## tantalum vanadium oxide TaVO5 (No. 10), at 15 GPa
DFT (PBEsol) results
reciprocal of the direction-averaged inverse hole effective mass: 2.147 mₑ